First-principles data

compound  functional  shortest bond from adsorbate Si to surface Si [angstrom]  closest Si(ads)–Mo(surf) contact [angstrom]  intramolecular O–H bond length of the adsorbed species [angstrom]  intramolecular O–Si bond length of the adsorbed species [angstrom]  intramolecular Si–H bond length of the adsorbed species [angstrom]
SiHOH adspecies on the Si termination of tetragonal MoSi<sub>2</sub>(112)  rev-vdW-DF2  2.30  2.59  0.98  1.66  1.49